Simulation summary

| Formula | Symmetry | Method | Volume [Å³ per atom] |
|---|---|---|---|
| AsSI | P-1 | rVV10 | 29.7 |
| BaAg2SiS3Se | Cm | r²SCAN | 23.9 |